Computed values

compound	symmetry	case	method	remark	result
(11-20) Fe3Co2Ni surface	P3m1	7.3 Å thick film	DFT-r2SCAN	not the ground state	net spin moment 2.22 μ_B/atom
CsCl2	I4/mmm	-	DFT-HSE06	-	calculated electronic band gap 4.10 eV
(100) SrZn2GeSi surface	I4mm	4.3 Å thick film	DFT-PBEsol	-	DOS near E_F (about ±0.2 eV) 0.389 states/eV per atom
Nb4NiP	P4/mcc	(101) surface, 3.8 Å film	DFT-r2SCAN	-	electron work function 4.00 eV
Na5H4F	R-3m	neutral vacancy on the H sublattice (V_H) (site 2 of 2), vs. pure elements, 40 atoms/cell	PET-OMat-S (machine-learned potential)	-	formation enthalpy 1.17 eV
ordered Mg0.25Cd0.25Zn0.5O	Pmm2	Hg incorporated on the Zn sublattice (Hg_Zn), 1 out of 8	DFT-r2SCAN	-	substitutional energy 2.82 eV
half-Heusler ScNiSb	F-43m	(110) surface, 12.8 Å film	DFT-r2SCAN	-	specific surface energy 1.51 J/m^2
(11-20) LaAlSi2 surface	P-3m1	4.2 Å thick film	DFT-r2SCAN	-	average nearest-neighbor distance 2.588 angstrom; slab thickness between the outermost nuclei 2.318 angstrom; minimum atomic pair distance r_min 2.441 angstrom